* Cs3VO2S2 (Imm2): PET-OMat-S (machine-learned potential) (remark: without LO-TO splitting) highest zone-center phonon 828 cm-1
* trirutile-type MgBi₂O₆, (001) in-plane biaxial strain of +1%, no out-of-plane cell relaxation: GGA-PBEsol (remark: without LO-TO splitting) highest zone-center phonon 623 cm-1